| Crystal | Symmetry | System | Functional | Remark | Result |
|---|---|---|---|---|---|
| gaseous SrCp2 | - | name: bis(cyclopentadienyl)strontium | binary-encounter-Bethe (BEB) theory on Hartree-Fock orbitals with an ωB97M-V threshold | this method missed its lab check | maximum total EI cross section 25.6 Å² |
| tetragonal HfSiO$_{4}$ | No. 141 | Au interstitial, μ$_{i}$ = μ$_{i}$(pure element) for every species | HSE06 | a lower state may be missing; not checked against measurements | defect formation energy at mid-gap 7.27 eV; equilibrium charge state for a mid-gap Fermi level 1 e; defect formation energy ΔH$_{D}$,q (q = +3, E$_{F}$ = E$_{V}$) 0.89 eV; defect formation energy ΔH$_{D}$,q (q = +2, E$_{F}$ = E$_{V}$) 2.00 eV; defect formation energy ΔH$_{D}$,q (q = +1, E$_{F}$ = E$_{V}$) 3.65 eV; defect formation energy ΔH$_{D}$,q (q = -1, E$_{F}$ = E$_{V}$) 12.68 eV |
| pristine (111) facet of Ag | - | ordered monolayer of the alkyne C14H26 (R-C≡CH → RCC* + ½ H2, R = dodecyl), 3.97 molecules/nm², 2 per cell | rev-vdW-DF2 | this kind of calculation missed its lab check | monolayer thickness d between the uppermost atoms of the uncoated substrate and of the molecules, neglecting H 12.8 Å |
| Al(C2H5)3 + RuCl4 → Al(C2H5)3Cl + RuCl3 reaction with all species adsorbed on Al/Ru-terminated RuAl(110) | - | - | r2SCAN+rVV10//rev-vdW-DF2 | this method puts whole depositions too far uphill; a bond is so stretched that an adsorbate may be little more than its pieces; the slab's lower magnetic state isn't used | surface reaction energy ΔE, each adsorbate in its own cell 1.34 eV |